We ran GGA-PBE on a 2D sheet of ScSbS3 and found that its formation energy per atom is -1.0 eV per atom.

We ran SevenNet-0 (machine-learned potential) on HgZnIn4O8 (space group F-43m, no. 216) and found that its formation energy per atom is -1.4 eV per atom.

When CrVP2 (space group Imm2, no. 44) is calculated with GGA-PBE, the formation energy per atom is -0.7 eV per atom.

When MgCd2Cu2HgO6 (space group Cm, no. 8) is calculated with SevenNet-l3i5 (machine-learned potential), the formation energy per atom is -0.9 eV per atom.

We ran PBE+U on NaFeF4 (space group P21/c) and found that its formation energy per atom is -2.8 eV per atom.

When Cs4HFCl2 (space group Cmmm, no. 65) is calculated with SevenNet-0 (machine-learned potential), the formation energy per atom is -1.6 eV per atom.

We ran r2SCAN+D3(BJ)-ATM on In4TeSe2S (space group P3m1) (P3m1 order with 12% unlike pairs) (remark: doubtful: it includes the strain energy of another functional's geometry) and found that its formation energy per atom is -0.6 eV per atom.

When ScTaCd2As2 (space group F222, no. 22) is calculated with r²SCAN (remark: doubtful: it includes the strain energy of another functional's geometry), the formation energy per atom is -0.1 eV per atom.